First-principles data

r²SCAN+rVV10 gives MnPt3O6 (Cmmm, no. 65) (remark: not the ground state) a largest local spin magnetic moment μ_spin of 4.385 μB.
PBEsol+SOC predicts that Ni substituting for W in tetragonal WO3 (P4/ncc) (25% Ni) has a calculated energy gap between occupied and unoccupied states of 0.000 eV.
r²SCAN+D3(BJ)-ATM predicts that a 2D sheet of ordered Hf0.5Ti0.5S0.5Se1.5 has a CBM depth below vacuum of 5.45 eV.
r²SCAN+rVV10 predicts that a substitutional sulfur impurity at the bromine site (site 2 of 2) in FeZrBr6 (C2/m, no. 12) (substitution level 1/24) (remark: doubtful) has a calculated width of the largest electronic gap close to E_F of 0.761 eV.
HSE06 predicts that a neutral vacant tin site (12-fold site) in ScCu5Sn2 (P4/mmm, no. 123) (32-atom host supercell) has an average DOS within approximately ±0.4 eV of the Fermi level of 0.274 states/eV per atom.
r²SCAN+rVV10 predicts that a (001)-oriented surface of Zr2CrN3 (Immm, no. 71) (9.3 Å thick film) has an average DOS within approximately ±0.2 eV of the Fermi level of 0.282 states/eV per atom, a DOS spin polarization near E_F of 25.06 % and a largest local spin magnetic moment μ_spin of 2.574 μB.
r²SCAN gives a substitutional zirconium impurity at the hafnium site in HfTaAl4 (F-43m, no. 216) (substitution level 1/4) a lattice parameter a of 7.314 angstrom, an average of the 16 shortest interatomic distances from the doping site of 3.073 angstrom and a change in average atomic volume of 0.374 %.
LDA gives KCuH2 (C2/m, no. 12) a calculated band-gap energy of 1.12 eV.
HSEsol predicts that a neutral vacant copper site in Zr4NiCu (P4/mcc, no. 124) (24-atom host supercell) has an average DOS within approximately ±0.4 eV of the Fermi level of 0.867 states/eV per atom.
GGA-PBEsol predicts that As substituting for S (next to 4 Zn) in MgZn2S3 (I-4m2) (3.7% As) has a net μ_spin per cell of 1 μB and a largest local spin magnetic moment μ_spin of 0.265 μB.
GGA-PBEsol predicts that a neutral Rb interstitial in Rb3NaRu2O8 (P-3m1) (28-atom cell) has a net μ_spin per cell of 7 μB and a largest local spin magnetic moment μ_spin of 0.824 μB.
GGA-PBEsol predicts that neutral antisite indium on the phosphorus sublattice (site 7 of 7) in InGa2Al4P7 (Imm2, no. 44) (vs. pure elements, 28 atoms/cell) has a formation energy of 2.52 eV.
r²SCAN0 predicts that ordered Cd0.5Hg0.5Se0.5Te0.5 (P-4m2, no. 115) has a calculated width of the largest electronic gap close to E_F of 1.337 eV and a calculated energy gap between occupied and unoccupied states of 1.337 eV.
mTASK predicts that a substitutional gold impurity at the platinum site in Cs3PtH5 (P4/mbm, no. 127) (substitution level 1/4) has a net μ_spin per cell of 0.999 μB and a largest local spin magnetic moment μ_spin of 0.041 μB.
HSE06 gives MnCo3Ga4 (P4/mmm, no. 123) a magnetization M of 0.66 μ_B/atom.
HISS+SOC gives a (001)-oriented surface of RuSeTe (P2_1/c, no. 14) (12.3 Å thick film) a CBM depth below vacuum of 3.63 eV.
BEEF-vdW gives Zn substituting for Si in CaNi3Si2 (P6/mmm) (1 in 12) an average DOS within approximately ±0.4 eV of the Fermi level of 0.547 states/eV per atom.
GGA-PBEsol predicts that Fe4Al3Si (P4/mmm, no. 123) has a formation energy of -0.45 eV per atom.
r²SCAN gives a (110)-oriented surface of IrNi5 (C2/m, no. 12) (12.8 Å thick film) an average DOS within approximately ±0.2 eV of the Fermi level of 1.069 states/eV per atom, a DOS spin polarization near E_F of -64.99 % and a largest local spin magnetic moment μ_spin of 0.963 μB.
GGA-PBEsol predicts that NbMo6 (R-3) has a lowest q = 0 optical phonon frequency ν_opt (minus sign if imaginary) of 168.3 cm-1.
r²SCAN predicts that a neutral vacant germanium site in ordered LaFeGe0.5Si0.5 (P4mm, no. 99) (24-atom host supercell) has an average DOS within approximately ±0.4 eV of the Fermi level of 0.925 states/eV per atom.
PET-OMat-S (machine-learned potential) gives a substitutional cadmium impurity at the indium site in Ti4InN (P2_1/m, no. 11) (substitution level 1/4) a substitutional energy of 0.48 eV.
rVV10 predicts that a neutral As interstitial in TiNbCAs (P63mc) (32-atom cell, from the pure elements) (remark: doubtful: it includes the strain energy of another functional's geometry) has a formation energy of 6.63 eV.
r²SCAN gives hexagonal perovskite Ba5Nb4O15 a formation energy of -3.27 eV per atom.